First-principles data

Crystal  Symmetry  Case  Functional  Result
vanadium cadmium carbide V14Cd3C7  P-3m1  face: (0 1 8)  r²SCAN  Wulff-averaged surface energy 0.65 J m-2; Wulff area fraction of the main facet family 79 %; equilibrium crystal shape (ECS) flatness 8.02; elongation of the Wulff shape 1; Wadell sphericity of the Wulff polyhedron 0.48; A({018})/A_total from the Wulff construction 21 %
cadmium titanium nitride Cd4Ti8N7  P-3m1  -  r²SCAN  Wulff-averaged surface energy 0.84 J m-2; Wulff area fraction of the main facet family 66 %; equilibrium crystal shape (ECS) flatness 3.65; elongation of the Wulff shape 1; Wadell sphericity of the Wulff polyhedron 0.67; formation energy at a particle size of 5 nm -1.349 eV/atom
KGa2TiSbO8  P42/m  face: (1 2 2)  r²SCAN  Wulff-averaged surface energy 0.69 J m-2; Wulff area fraction of the main facet family 74 %; equilibrium crystal shape (ECS) flatness 1; elongation of the Wulff shape 2.02; Wadell sphericity of the Wulff polyhedron 0.82; formation energy at a particle size of 5 nm -2.164 eV/atom
hafnium telluride Hf2Te  C2/m  -  r²SCAN  Wulff-averaged surface energy 0.45 J m-2; Wulff area fraction of the main facet family 53 %; equilibrium crystal shape (ECS) flatness 3.6; elongation of the Wulff shape 1.42; formation energy at a particle size of 5 nm -0.406 eV/atom
α-pentatantalum trisilicide  I4/mcm  face: (0 0 1)  r²SCAN  Wulff-averaged surface energy 2.54 J m-2; Wulff area fraction of the main facet family 45 %; equilibrium crystal shape (ECS) flatness 1; elongation of the Wulff shape 1.01; Wadell sphericity of the Wulff polyhedron 0.96; formation energy at a particle size of 5 nm -0.355 eV/atom
α-BaZr(PO4)2  C2/m  -  r²SCAN  Wulff-averaged surface energy 0.72 J m-2; Wulff area fraction of the main facet family 53 %; equilibrium crystal shape (ECS) flatness 1.44; elongation of the Wulff shape 1.02; Wadell sphericity of the Wulff polyhedron 0.86; formation energy at a particle size of 5 nm -2.986 eV/atom
cobalt gallium oxide CoGa3O6  P21/m  -  r²SCAN  Wulff-averaged surface energy 0.91 J m-2; Wulff area fraction of the main facet family 52 %; equilibrium crystal shape (ECS) flatness 1.84; elongation of the Wulff shape 1.04; Wadell sphericity of the Wulff polyhedron 0.77; formation energy at a particle size of 5 nm -1.777 eV/atom
Cs2Ni15Ir3In16Sb4  R3m  -  r2SCAN+rVV10  Wulff-averaged surface energy 0.32 J m-2; Wulff area fraction of the main facet family 81 %; equilibrium crystal shape (ECS) flatness 7.76; elongation of the Wulff shape 1; Wadell sphericity of the Wulff polyhedron 0.49; formation energy at a particle size of 5 nm -0.122 eV/atom
Hf2CN  R-3m  -  r²SCAN  Wulff-averaged surface energy 1.74 J m-2; Wulff area fraction of the main facet family 99 %; equilibrium crystal shape (ECS) flatness 1; elongation of the Wulff shape 1; Wadell sphericity of the Wulff polyhedron 0.81; formation energy at a particle size of 5 nm -1.365 eV/atom
BaTb2O4  C2/m  -  r²SCAN  Wulff-averaged surface energy 0.87 J m-2; Wulff area fraction of the main facet family 49 %; equilibrium crystal shape (ECS) flatness 2.04; elongation of the Wulff shape 1.03; Wadell sphericity of the Wulff polyhedron 0.82; formation energy at a particle size of 5 nm -3.432 eV/atom
cesium tin selenide CsSn3Se6  P-31m  -  r2SCAN+rVV10  Wulff-averaged surface energy 0.28 J m-2; equilibrium crystal shape (ECS) flatness 1.43; elongation of the Wulff shape 1; Wadell sphericity of the Wulff polyhedron 0.92; formation energy at a particle size of 5 nm -0.556 eV/atom
CsCo20As6  P-3m1  -  r²SCAN  Wulff-averaged surface energy 0.92 J m-2; Wulff area fraction of the main facet family 71 %; equilibrium crystal shape (ECS) flatness 1; elongation of the Wulff shape 1.76; Wadell sphericity of the Wulff polyhedron 0.87; formation energy at a particle size of 5 nm 0.080 eV/atom